Ti4Mg2CN [No. 164], point defect P_C, 1 in 4 / r²SCAN / a-axis lattice constant: 3.117 angstrom / c-axis length: 14.71 angstrom / average of the 6 shortest interatomic distances from the doping site: 2.299 angstrom / change in average atomic volume: 2.913 %
NiBa3O4 [No. 167], point defect Rb_Ba, 1 in 12 / HSE06 / calculated energy separation between the highest filled and lowest empty states: 0.878 eV / net μ_spin per cell: 9 μ_B / largest local spin magnetic moment μ_spin: 1.843 μ_B
LaScNiS3 [P21/m], (010) surface, 9.3 Å film / PET-OMat-S (machine-learned potential) / surface energy: 0.88 J m⁻²
TaAsTe [No. 71] / PBEsol / ΔEf: -0.38 eV atom⁻¹
Mo3W5 [No. 155], (10-10) surface, 8.2 Å film / MACE-MPA-0 (machine-learned potential) / surface energy: 3.16 J m⁻²
Cu3AsS4 [No. 215], point defect Ag_As, 1 in 4 / OFR2 / mean density of states in a window of roughly ±0.4 eV centred on EF: 0.550 states/eV per atom
SnGe5Si8 [No. 160], point defect Ge_Si (q = 0) (site 1 of 8), 42-atom cell, from the pure elements / r²SCAN / formation energy E_f: -0.04 eV
rhombohedral aluminium carbide / DD-PBE0 / calculated max. energy gap near EF: 2.079 eV / calculated energy separation between the highest filled and lowest empty states: 2.079 eV [observed: band gap 2.0 eV (approximate value)]